* trigonal Ge2SbGaTe5 (P3m1), (0001) in-plane biaxial strain of -0.8%: rev-vdW-DF2 volume 28 Å3/atom
* orthorhombic Cd7S3Se2Te2 (Imm2), (010) in-plane biaxial strain of -1%: SevenNet-l3i5 (machine-learned potential) total energy per atom referenced to zero strain 1.235 meV atom⁻¹, mean in-plane stress σ_∥ (positive = tensile) -0.662 GPa